{"formula": "CrOCl", "case": "Cl-site Se in a sheet, 25% Se", "xc": "r²SCAN", "total spin moment per cell [Bohr magnetons]": 11, "max. atomic spin moment ms [Bohr magnetons]": 2.863}
{"formula": "CoNi2TeO6", "sg": "#146", "case": "neutral native Ni interstitial, 40-atom cell", "xc": "GGA-PBE", "remark": "doubtful", "total spin moment per cell [Bohr magnetons]": 14, "max. atomic spin moment ms [Bohr magnetons]": 2.459}